Ga on Hf's site near the interface of amorphous HfO2 on amorphous In3GaZn2O8, 5.8 Å into the amorphous HfO2 from interface 1, at a site bonded to 6 O
functional: hybrid DFT (HSE06)
remark: one site in one model; a metastable level; involves a charge at which the stack's own anions bond to each other; this method missed its lab check
+1/0 CTL referenced to the VBM of amorphous In3GaZn2O8: 1.43 eV
depth of the (+1/0) defect level below the conduction band edge of amorphous In3GaZn2O8: 0.84 eV
+1/0 CTL referenced to the VBM of amorphous HfO2: 1.90 eV
depth of the (+1/0) defect level below the conduction band edge of amorphous HfO2: 3.66 eV